[r²SCAN+SOC] D022-TiGa3 (remark: not checked against measurements): ballistic-limit conductance per cross-sectional area, current crossing the (001) plane = 0.496 ×10¹⁵ S/m², ballistic-limit conductance per cross-sectional area, current crossing the (100) plane = 0.548 ×10¹⁵ S/m², ballistic-limit conductance per cross-sectional area, current crossing the (110) plane = 0.499 ×10¹⁵ S/m², ballistic-limit conductance per cross-sectional area, current crossing the (101) plane = 0.549 ×10¹⁵ S/m², ballistic-limit conductance per cross-sectional area, current crossing the (111) plane = 0.505 ×10¹⁵ S/m², direction-averaged specific Sharvin conductance = 0.525 ×10¹⁵ S/m²
[r²SCAN+rVV10//rev-vdW-DF2] the reaction 20 CoSi2(s) + Co(iPr-dad)2(g) → Si3N4(s) + 21 CoSi(s) + 16 SiC(s) + 16 H2(g), iPr-dad: 1,4-diisopropyl-1,4-diazabutadiene (remark: this method missed its lab check, putting depositions too far uphill): E_elec(products) − E_elec(reactants) = -10.96 eV, Gibbs free energy change at 200 °C for gaseous reactants and products each at 1 bar = -21.47 eV, Gibbs free energy change at 300 °C for gaseous reactants and products each at 1 bar = -22.94 eV, Gibbs free energy change at 400 °C for gaseous reactants and products each at 1 bar = -24.41 eV
[r²SCAN on r²SCAN+rVV10 geometries] amorphous InGaZnO4 with 6.9 OH per nm², Cl atom (bonded to Ga) of intact adsorbed GaCl3, coverage 0.86 per nm² (remark: one small patch, and a learned potential made the glass; the surface is metastable, as it has a lower form; at best metastable, as a reacted form is lower): initial-state Bader charge of Cl (no core hole) = -0.58 e, atoms-in-molecules (AIM) charge on Cl with the core vacancy present and its charge counted = 0.14 e, number of electrons gained by the adsorbate on core-hole formation from Bader analysis, which overestimates the charge transfer = 0.12
[rev-vdW-DF2] the reaction Mo(HN(CH3)2)(NH2)* → Mo(NH2)* + HN(CH3)2* on Mo/N-terminated β-Mo2N(001): length of the breaking Mo-N bond in the transition state = 2.79 Å, transition-state imaginary-mode wavenumber with immobile slab atoms, sign dropped = 113 cm⁻¹, net atomic Bader charges summed over the adsorbate in the transition state = -0.11 e, ZPE(TS) − ZPE(reactant state) = -0.06 eV
[B2GP-PLYP-D3(BJ)//ωB97X-D3(BJ)] the gas-phase dissociative ionization e⁻ + AlH2I → AlHI + H⁺ + 2 e⁻ (remark: not checked against measurements): 0 K thermochemical limit for the reaction = 16.97 eV
[ωB97X-D3(BJ)] the gas-phase ligand exchange SiBr4 + BH3 → SiHBr3 + BH2Br: change in entropy from reactants to products at 298 K and 1 bar = 31.1 J/(mol K), zero-point energy correction to the reaction enthalpy = 5.1 kJ/mol
[B2GP-PLYP-D3(BJ)//ωB97X-D3(BJ)] MnCl + Cl⁺ + 2e⁻ channel in the electron ionization of gas-phase MnCl2 (remark: not checked against measurements): 0 K thermochemical limit for the reaction = 17.36 eV
[r²SCAN-D4/SMD//B3LYP-D4] Y-O bond breaking by H3PO4(aq) in Y2O3 modeled as an Y(OH)2(H2O)-OY(OH)2(H2O) cluster, +3 explicit H₂O, c(etchant) = 1 mol/L, metal first coordinates the entering group, alternative to the most favorable path found (remark: this method missed its lab check; rough, as a constrained structure stands in for a saddle; the metal has fewer neighbors than in many solids, so may react far more easily than its film; the metal may hold too few waters; ωB97M-V's barriers on metals are below measured ones; forms with a further bridge, which can be much lower, were left out): maximum Gibbs energy rise from the reactants or any minimum to a later transition state at 25 °C = 52.6 kJ/mol
[DFT (r2SCAN)] amorphous oxide with a metal composition of In:Ga:Zn = 2:1:3, O atom (bonded to 1 Ga and 2 Zn; to 1 Ga and 3 Zn without the defect; 3.01 Å from the defect) at an O vacancy (charge +2; the missing O was bonded to 2 In, 1 Ga and 1 Zn; nearest metals In at 2.4 Å, In at 2.5 Å, Zn at 2.6 Å, Ga at 2.8 Å and Zn at 2.9 Å) (remark: such values missed their lab check; a learned potential made the glass): ¹⁷O C_Q = 3.89 MHz, EFG asymmetry parameter η = 0.55
[PBEsol + non-self-consistent spin-orbit coupling on rescaled r²SCAN geometries] Ta (space group Im-3m), free-standing 1.17 nm thick (110) film, 5 atomic layers, with 6.5 O atoms/nm² adsorbed in an ordered layer on the top face, 300 K, current along [001] (remark: not checked against measurements): width-normalized ballistic conductance = 20.8 G₀/nm, ballistic Landauer conductance per cross-sectional area G/A = 1.39 ×10¹⁵ S/m², area-normalized ballistic conductance relative to bulk = 0.744, ratio of electrical conductivity to that of the bulk for a common constant relaxation time = 0.550, G_bal/G_bal,clean along the same crystal direction = 0.823
[r²SCAN on r²SCAN+rVV10 geometries] adsorbate-free Ru (0001) facet, intact adsorbed AlEt3, surface coverage 0.99 nm⁻² (remark: partly dissociated, with a bond stretched by over 18%): post-adsorption work function φ = 4.06 eV
[ωB97M-V//ωB97X-D3(BJ)] gaseous Fe(PF3)3⁻, anion of: tris(trifluorophosphine)iron (remark: a ground state's spin is unsure): 2S+1 (ground state) = 4